## Mg4Rh5Ga [P4/mmm, #123]
r2SCAN results
colour CIELAB (L*): 78
colour CIELAB (a*): 0.00
colour CIELAB (b*): 3
colour CIELAB (C*): 3

## EuAl2Ge [Pnma, #62]
r2SCAN results
remark: metallic, and in good metals electrons carry most of the heat
bulk over shear modulus: 1.26
longitudinal sound speed: 4.80 km/s
transverse sound speed: 2.98 km/s
mean sound speed: 3.28 km/s
Debye temperature: 351 K
minimum lattice thermal conductivity: 0.77 W/(m K)

## CsRbMnBr4 [P2_1/m, #11]
HSE06 results
computed least direct gap: 4.68 eV

## TiFe6Ge [P4/mmm, #123]
r2SCAN results
remark: metallic, and in good metals electrons carry most of the heat
bulk over shear modulus: 2.58
longitudinal sound speed: 5.40 km/s
transverse sound speed: 2.73 km/s
mean sound speed: 3.06 km/s
Debye temperature: 394 K
minimum lattice thermal conductivity: 1.1 W/(m K)

## Hf3Zr3RhBi2 [P-62m]
r2SCAN results
remark: metallic, and in good metals electrons carry most of the heat
bulk over shear modulus: 1.86
longitudinal sound speed: 4.30 km/s
transverse sound speed: 2.41 km/s
mean sound speed: 2.68 km/s
Debye temperature: 284 K
minimum lattice thermal conductivity: 0.64 W/(m K)

## Ca2Pd6Ge [C2/m, #12]
r2SCAN results
bulk modulus: 113 GPa

## LaPtSbO6 [P312, #149]
r2SCAN shifted to the HSE06 gap results
refractive index at long wavelengths: 2.06
electronic permittivity: 4.26
refractive index at 589 nm: 2.11
birefringence at long wavelengths: 0.092
birefringence at 589 nm: 0.103
Abbe number: 30

## CaPdGe [Imm2, #44]
r2SCAN results
elastic constant (C44): 40.0 GPa
elastic constant (C55): 44.9 GPa
elastic constant (C66): 31.3 GPa